AgZrSc2N (space group No. 123) | DFT (r2SCAN) | heat of formation -0.94 eV atom⁻¹
MnSr3Br8 (space group No. 21) | r2SCAN+U+rVV10 | effective density of states in the valence band at 300 K 3.2e+20 cm⁻³ | energy separation to the next valence band of the same spin 0.00 eV | energy separation between the spin-up and spin-down valence-band maxima 0.51 eV
Ir5Fe (space group No. 123) | DFT (r2SCAN) | heat of formation -0.04 eV atom⁻¹
CuNaO2 (space group No. 12) | r2SCAN shifted to the HSE06 gap | computed absorption threshold measured from the band-gap energy 0.43 eV | direct-transition absorption onset at α = 10 × 10⁴ cm⁻¹ 3.88 eV | optical absorption coefficient for vertical transitions at a wavelength of 589 nm 0.00 per μm | theoretical maximum power conversion efficiency of a 0.5 μm thick solar cell from direct absorption 4.2 %
Y(CO3)(OH) (space group No. 19) | r2SCAN shifted to the HSE06 gap | long-wavelength limit of the optical refractive index n∞ 1.73 | ε∞ 2.99 | refractive index n (λ = 589 nm) 1.75 | Δn(λ → ∞) 0.062 | refractive-index anisotropy at 589 nm 0.065 | Abbe value 63
Ga3Ti2Sc4N3 (space group No. 15) | DFT (r2SCAN) | Vzz at the Ti nucleus 1.52 ×10²¹ V/m² | EFG asymmetry (Ti) 0.40 | magnitude of the Ti quadrupole coupling constant 9.08 MHz | highest Ti NQR frequency 1.91 MHz
Zr2Cu2Ga3 (space group Cmcm) | DFT (r2SCAN) | C44 71.6 GPa | C55 111 GPa | C66 73.5 GPa
Ga2Sc2Y2O (space group No. 139) | DFT (r2SCAN) | mean Bader effective charge QB of Y 1.62 e | mean Bader effective charge QB of Sc 1.47 e | mean Bader effective charge QB of Ga -2.32 e | mean Bader effective charge QB of O -1.53 e
NiFeHfSc (space group No. 99) | DFT (r2SCAN) | scandium 3d occupation number per atom 1.9 | centre of gravity of the occupied Sc 3d states with respect to the Fermi energy -1.94 eV | hafnium 5d occupation number per atom 3.2 | centre of gravity of the occupied Hf 5d states with respect to the Fermi energy -2.53 eV | iron 3d occupation number per atom 7.0 | centre of gravity of the occupied Fe 3d states with respect to the Fermi energy -1.51 eV
In2NpBr4Cl2 (space group C2/m) | r2SCAN+U | heat of formation -1.38 eV atom⁻¹
In2CuNaTe4 (space group No. 82) | hybrid DFT (HSE06) | computed minimum vertical gap between the valence and conduction bands 1.32 eV | computed Eg (with SOC) 1.07 eV | computed Eg^dir (with SOC) 1.07 eV
Rh6Ni2Mo (space group No. 12) | DFT (r2SCAN) | molybdenum site moment -0.11 μ_B | nickel site moment 0.43 μ_B